DFT results

PBEsol on r2SCAN geometries gives an extra P atom in amorphous Ta2N (relaxed from the largest voids, mean over sites) (remark: the same calculation in r2SCAN missed its lab check; a learned potential made the glass; the glass settled further at some sites; other atoms move most in some hops; single hops understate the barrier to diffusion) a lowest hopping barrier (single jump) of 2.07 eV and a formation energy of the saddle-point configuration of the lowest-barrier hop, with μ_P = E(bulk P) of -0.08 eV.
RPBE on r2SCAN geometries gives an added Rh atom in a-Ta₅₀C₂₅N₂₅ (initial guess: largest voids, structure relaxed, mean across sites) (remark: the same calculation in r2SCAN missed its lab check; a learned potential made the glass; the glass settled further at some sites; single hops understate the barrier to diffusion) a lowest hopping barrier (single jump) of 1.51 eV and a formation energy of the saddle-point configuration of the lowest-barrier hop, with μ_Rh = E(bulk Rh) of 1.59 eV.
RPBE on r2SCAN geometries gives an added La atom in a-WN (initial guess: largest voids, structure relaxed, mean across sites) (remark: the same calculation in r2SCAN missed its lab check; a learned potential made the glass; a lower path may be missing; other atoms move most in some hops; some hops end in hardly any well; single hops understate the barrier to diffusion) a lowest hopping barrier (single jump) of 2.67 eV and a formation energy of the saddle-point configuration of the lowest-barrier hop, with μ_La = E(bulk La) of 1.44 eV.
DFT-r2SCAN gives an added Cu atom in a-Pd₈₀Si₂₀ (initial guess: largest voids, structure relaxed, mean across sites) (remark: this method missed its lab check; a learned potential made the glass; some hops end in hardly any well; single hops understate the barrier to diffusion) a lowest hopping barrier (single jump) of 0.86 eV.
DFT-r2SCAN gives an added Au atom in a-Ta₅₀N₃₂O₁₈ (initial guess: largest voids, structure relaxed, mean across sites) (remark: this method missed its lab check; a learned potential made the glass; single hops understate the barrier to diffusion) a lowest hopping barrier (single jump) of 2.61 eV and a formation energy of the saddle-point configuration of the lowest-barrier hop, with μ_Au = E(bulk Au) of 3.52 eV.
DFT-r2SCAN predicts that an added Si atom in a-Ti₃₈B₂₅N₃₇ (initial guess: largest voids, structure relaxed, mean across sites) (remark: this method missed its lab check; a learned potential made the glass; some hops don't start from their lowest state; single hops understate the barrier to diffusion) has a lowest hopping barrier (single jump) of 1.73 eV and a formation energy of the saddle-point configuration of the lowest-barrier hop, with μ_Si = E(bulk Si) of 2.66 eV.
DFT-r2SCAN gives an added Cu atom in a-Ta₇₅Si₂₅ (initial guess: largest voids, structure relaxed, mean across sites) (remark: this method missed its lab check; a learned potential made the glass; some hops don't start from their lowest state; single hops understate the barrier to diffusion) a lowest hopping barrier (single jump) of 0.97 eV and a formation energy of the saddle-point configuration of the lowest-barrier hop, with μ_Cu = E(bulk Cu) of 1.73 eV.
PBEsol on r2SCAN geometries predicts that an extra W atom in amorphous W2N (relaxed from the largest voids, mean over sites) (remark: the same calculation in r2SCAN missed its lab check; a learned potential made the glass; the glass settled further at some sites; single hops understate the barrier to diffusion) has a lowest hopping barrier (single jump) of 1.58 eV and a formation energy of the saddle-point configuration of the lowest-barrier hop, with μ_W = E(bulk W) of 1.86 eV.
RPBE on r2SCAN geometries predicts that an added Au atom in a-Ti₄₂C₁₇N₄₁ (initial guess: largest voids, structure relaxed, mean across sites) (remark: the same calculation in r2SCAN missed its lab check; a learned potential made the glass; other atoms move most in some hops; single hops understate the barrier to diffusion) has a lowest hopping barrier (single jump) of 0.97 eV and a formation energy of the saddle-point configuration of the lowest-barrier hop, with μ_Au = E(bulk Au) of 2.46 eV.
DFT-r2SCAN gives an added In atom in a-Ta₅₀Si₂₀N₃₀ (initial guess: largest voids, structure relaxed, mean across sites) (remark: this method missed its lab check; a learned potential made the glass; the glass settled further at some sites; single hops understate the barrier to diffusion) a lowest hopping barrier (single jump) of 2.09 eV and a formation energy of the saddle-point configuration of the lowest-barrier hop, with μ_In = E(bulk In) of 3.73 eV.
DFT-r2SCAN gives an added Zn atom in a-TiN (initial guess: largest voids, structure relaxed, mean across sites) (remark: this method missed its lab check; a learned potential made the glass; single hops understate the barrier to diffusion) a lowest hopping barrier (single jump) of 1.52 eV and a formation energy of the saddle-point configuration of the lowest-barrier hop, with μ_Zn = E(bulk Zn) of 2.89 eV.
PBEsol on r2SCAN geometries gives an added Mo atom in a-Hf₄₁Si₁₁N₄₈ (initial guess: largest voids, structure relaxed, mean across sites) (remark: the same calculation in r2SCAN missed its lab check; a learned potential made the glass; single hops understate the barrier to diffusion) a lowest hopping barrier (single jump) of 1.68 eV and a formation energy of the saddle-point configuration of the lowest-barrier hop, with μ_Mo = E(bulk Mo) of 2.62 eV.
RPBE on r2SCAN geometries predicts that an added Sb atom in a-W₂N (initial guess: largest voids, structure relaxed, mean across sites) (remark: the same calculation in r2SCAN missed its lab check; a learned potential made the glass; other atoms move most in some hops; the glass settled further at some sites; single hops understate the barrier to diffusion) has a lowest hopping barrier (single jump) of 2.39 eV and a formation energy of the saddle-point configuration of the lowest-barrier hop, with μ_Sb = E(bulk Sb) of 3.20 eV.
RPBE on r2SCAN geometries gives an added Na atom in a-Ta₂N (initial guess: largest voids, structure relaxed, mean across sites) (remark: the same calculation in r2SCAN missed its lab check; a learned potential made the glass; the glass settled further at some sites; a lower path may be missing; single hops understate the barrier to diffusion) a lowest hopping barrier (single jump) of 2.36 eV and a formation energy of the saddle-point configuration of the lowest-barrier hop, with μ_Na = E(bulk Na) of 3.94 eV.
RPBE on r2SCAN geometries predicts that an added Li atom in a-Ta₄N₅ (initial guess: largest voids, structure relaxed, mean across sites) (remark: the same calculation in r2SCAN missed its lab check; a learned potential made the glass; the glass settled further at some sites; single hops understate the barrier to diffusion) has a lowest hopping barrier (single jump) of 1.01 eV and a formation energy of the saddle-point configuration of the lowest-barrier hop, with μ_Li = E(bulk Li) of 0.23 eV.
PBEsol on r2SCAN geometries gives an extra Ti atom in amorphous Ru70Ta30 (relaxed from the largest voids, mean over sites) (remark: the same calculation in r2SCAN missed its lab check; a learned potential made the glass; some hops end in hardly any well; single hops understate the barrier to diffusion) a lowest hopping barrier (single jump) of 1.72 eV.
PBEsol on r2SCAN geometries gives an added Ru atom in a-TiN (initial guess: largest voids, structure relaxed, mean across sites) (remark: the same calculation in r2SCAN missed its lab check; a learned potential made the glass; the glass settled further at some sites; single hops understate the barrier to diffusion) a lowest hopping barrier (single jump) of 1.82 eV and a formation energy of the saddle-point configuration of the lowest-barrier hop, with μ_Ru = E(bulk Ru) of 2.57 eV.
RPBE on r2SCAN geometries predicts that an added Si atom in a-Ti₃₇Al₂₇C₃₆ (initial guess: largest voids, structure relaxed, mean across sites) (remark: the same calculation in r2SCAN missed its lab check; a learned potential made the glass; single hops understate the barrier to diffusion) has a lowest hopping barrier (single jump) of 1.18 eV and a formation energy of the saddle-point configuration of the lowest-barrier hop, with μ_Si = E(bulk Si) of 1.34 eV.
PBEsol on r2SCAN geometries gives an extra Ta atom in amorphous MoN (relaxed from the largest voids, mean over sites) (remark: the same calculation in r2SCAN missed its lab check; a learned potential made the glass; some hops end in hardly any well; other atoms move most in some hops; single hops understate the barrier to diffusion) a lowest hopping barrier (single jump) of 1.90 eV and a formation energy of the saddle-point configuration of the lowest-barrier hop, with μ_Ta = E(bulk Ta) of 0.14 eV.
PBEsol on r2SCAN geometries gives an added Ti atom in a-MoN (initial guess: largest voids, structure relaxed, mean across sites) (remark: the same calculation in r2SCAN missed its lab check; a learned potential made the glass; single hops understate the barrier to diffusion) a lowest hopping barrier (single jump) of 1.46 eV and a formation energy of the saddle-point configuration of the lowest-barrier hop, with μ_Ti = E(bulk Ti) of -1.02 eV.
RPBE on r2SCAN geometries predicts that an extra W atom in amorphous Ta4N5 (relaxed from the largest voids, mean over sites) (remark: the same calculation in r2SCAN missed its lab check; a learned potential made the glass; the glass settled further at some sites; single hops understate the barrier to diffusion) has a lowest hopping barrier (single jump) of 1.68 eV and a formation energy of the saddle-point configuration of the lowest-barrier hop, with μ_W = E(bulk W) of 3.14 eV.
RPBE on r2SCAN geometries predicts that an added Sb atom in a-Ta₃₆Si₁₄N₅₀ (initial guess: largest voids, structure relaxed, mean across sites) (remark: the same calculation in r2SCAN missed its lab check; a learned potential made the glass; the glass settled further at some sites; other atoms move most in some hops; single hops understate the barrier to diffusion) has a lowest hopping barrier (single jump) of 1.68 eV and a formation energy of the saddle-point configuration of the lowest-barrier hop, with μ_Sb = E(bulk Sb) of 3.96 eV.
PBEsol on r2SCAN geometries predicts that an added Si atom in a-Ti₄₂C₁₇N₄₁ (initial guess: largest voids, structure relaxed, mean across sites) (remark: the same calculation in r2SCAN missed its lab check; a learned potential made the glass; some hops don't start from their lowest state; single hops understate the barrier to diffusion) has a lowest hopping barrier (single jump) of 1.00 eV and a formation energy of the saddle-point configuration of the lowest-barrier hop, with μ_Si = E(bulk Si) of 0.78 eV.
RPBE on r2SCAN geometries predicts that an added Ir atom in a-Ta₂N (initial guess: largest voids, structure relaxed, mean across sites) (remark: the same calculation in r2SCAN missed its lab check; a learned potential made the glass; other atoms move most in some hops; single hops understate the barrier to diffusion) has a lowest hopping barrier (single jump) of 1.39 eV and a formation energy of the saddle-point configuration of the lowest-barrier hop, with μ_Ir = E(bulk Ir) of 0.79 eV.